compound  space group  case  method  change in cell volume [%]
Al1 Ir1 Ru1 Ti1  P4mm, #99  external pressure of 9 GPa  PBEsol  -3.446
Al2 Ba1 O6 Zr1  R32, #155  external pressure of 3 GPa  PBEsol  -1.652
Pd1 Pt1 Te2  P-3m1, #164  external pressure of 4 GPa  PBEsol  -2.981
Cu1 O6 Sn2 Zn1  R3, #146  external pressure of 4 GPa  PBE  -2.622